Compound & System & Method & Remark & Singlet–triplet electronic energy gap (E$_{T}$ − E$_{S}$) [eV] \\
\hline
gaseous TiCp(OMe)2⁻ & singlet, anion of: (cyclopentadienyl)dimethoxotitanium & B2GP-PLYP-D3(BJ)//ωB97X-D3(BJ) & a ground state's spin is unsure; more diffuse functions might bind the anion more; the ion is at best metastable & 0.07 \\
gaseous HfCpH2⁻ & singlet, anion of: (cyclopentadienyl)dihydridohafnium & ωB97M-V//ωB97X-D3(BJ) & a ground state's spin is unsure & 0.05 \\
gaseous PtO(OH)⁺ & singlet, cation of: hydroxooxoplatinum & PBE0-D3(BJ)//ωB97X-D3(BJ) & the triplet is spin-contaminated, so the true gap may differ much & 0.21 \\
gaseous MoCl4I⁺ & singlet, cation of: tetrachloroiodomolybdenum & r²SCAN-D4//ωB97X-D3(BJ) & a ground state's spin is unsure & 0.49 \\
gaseous LaCl & name: lanthanum monochloride & r²SCAN-D4//ωB97X-D3(BJ) & a ground state's spin is unsure & -0.02 \\
gaseous IrOBr & name: bromooxoiridium & B2GP-PLYP-D3(BJ)//ωB97X-D3(BJ) & - & 0.46 \\
gaseous Zr(MeCp)2Me⁻ & singlet, anion of: methylbis(methylcyclopentadienyl)zirconium & ωB97M-V//ωB97X-D3(BJ) & a ground state's spin is unsure & 0.13 \\
gaseous HfCl(NH2) & name: amidochlorohafnium & PBE0-D3(BJ)//ωB97X-D3(BJ) & the spin-orbit correction may lower a closed shell slightly too much & 0.39 \\
gaseous FeCpEt(CO) & name: carbonyl(cyclopentadienyl)(ethyl)iron & ωB97M-V//ωB97X-D3(BJ) & a ground state's spin is unsure & 0.06 \\
gaseous PdF3⁻ & singlet, anion of: palladium trifluoride & ωB97M-V//ωB97X-D3(BJ) & - & 0.30 \\
gaseous Ta(SH)3 & name: tris(sulfanyl)tantalum & B2GP-PLYP-D3(BJ)//ωB97X-D3(BJ) & a ground state's spin is unsure; the neutral has a lower form & 0.11 \\
gaseous La(iPr-fmd)2⁻ & singlet, anion of: bis(N,N'-diisopropylformamidinato)lanthanum & r²SCAN-D4//ωB97X-D3(BJ) & - & 0.09 \\
gaseous Mo(NtBu)(OH)2 & name: (tert-butylimido)dihydroxomolybdenum & PBE0-D3(BJ)//ωB97X-D3(BJ) & a ground state's spin is unsure & -0.09 \\
gaseous Rh(CO)(PF3)⁺ & singlet, cation of: carbonyl(trifluorophosphine)rhodium & r²SCAN-D4//ωB97X-D3(BJ) & - & 0.51 \\
gaseous ZrCp(NMe2)2⁻ & singlet, anion of: (cyclopentadienyl)bis(dimethylamido)zirconium & ωB97M-V//ωB97X-D3(BJ) & a ground state's spin is unsure; more diffuse functions might bind the anion more; the ion is at best metastable & 0.13 \\
gaseous Pd(acac)⁻ & singlet, anion of: (acetylacetonato)palladium & ωB97M-V//ωB97X-D3(BJ) & - & 0.46 \\